Simulation summary

| Compound | Symmetry | Functional | Result |
|---|---|---|---|
| YCdInO4 | R3m | LDA | density 6.168 g/cm³; mean distance to the nearest neighbour 2.163 Å; lattice constant a 3.573 Å; lattice constant c 27.77 Å; mean distance from the Y site to its 5 nearest neighbours 2.135 Å |
| palladium nickel silicide (PdNi3Si2) | P-3m1, #164 | PBE | density 7.875 g/cm³; mean distance to the nearest neighbour 2.390 Å; lattice constant a 3.948 Å; lattice constant c 5.291 Å; mean distance from the Pd site to its 14 nearest neighbours 2.686 Å |